With LAK, we obtain for BaMgAg₂Al [I-4m2, #119] (remark: doubtful: it includes the strain energy of another functional's geometry) a ΔE_f of -0.1 eV atom⁻¹.

Calculations on Rh₆PtCu [C2/m, #12] with LDA (remark: doubtful: it includes the strain energy of another functional's geometry) yield a ΔE_f of 0.0 eV atom⁻¹.

Calculations on Pd₄Ag₂Hg [Immm, #71] with SevenNet-0 (machine-learned potential) yield a ΔE_f of -0.1 eV atom⁻¹.

With r2SCAN, we obtain for TiAu₄ [Pnma, #62] a ΔE_f of -0.3 eV atom⁻¹.